First-principles data

Formula & Symmetry & Case & Theory & Remark & Substitutional energy [eV] \\
\hline
GeSi$_{2}$C$_{2}$Sn & Cm & substitutional B impurity at the Si site, 1 in every 10 substituted & r²SCAN+D3(BJ)-ATM & - & 0.76 \\
ScGaAl2N4 & Pm & Cd substituting for Ga, 1 in 4 & PET-OMat-S (machine-learned potential) & - & 3.20 \\
AgSb$_{2}$AlTe$_{5}$ & P3m1 & substitutional Sn impurity at the Al site, 1 in every 4 substituted & SevenNet-l3i5 (machine-learned potential) & doubtful: it includes the strain energy of another functional's geometry & 0.15 \\
NbWMo$_{2}$S$_{8}$ & P1 & substitutional Bi impurity at the S site (site 6 of 8), 1 in every 16 substituted & r²SCAN & doubtful: it includes the strain energy of another functional's geometry & 2.20 \\
CrTaO4 & Cmmm & W substituting for Ta, 1 in 4 & GGA-PBE & doubtful: it includes the strain energy of another functional's geometry & 2.88 \\
pyrochlore yttrium pyrogermanate & Fd-3m & substitutional Ga impurity at the Ge site, 1 in every 8 substituted & GGA-PBE & - & 1.61 \\
Sc3AlN & Pm-3m & Zn substituting for Al, 1 in 7 & GGA-PBEsol & - & 0.45 \\
HfTe$_{2}$ (hafnium ditelluride) & - & substitutional Sb impurity at the Te site in a sheet, 1 in every 24 substituted & GGA-PBE & doubtful & 1.40 \\
NbP & I41md & Hf substituting for Nb, 1 in 18 & WC & doubtful: it includes the strain energy of another functional's geometry & -0.14 \\
WS2 & P63/mmc & Te substituting for S, 1 in 16 & PBE+D3(BJ) & - & 1.51 \\
BiSb$_{5}$Te$_{6}$ & P3m1 & substitutional Se impurity at the Te site (site 1 of 6), 1 in every 18 substituted & MACE-MPA-0+D3(BJ) (machine-learned potential) & - & -0.17 \\
PdSbSe & P213 & Br substituting for Se, 1 in 8 & GGA-PBEsol & - & 0.30 \\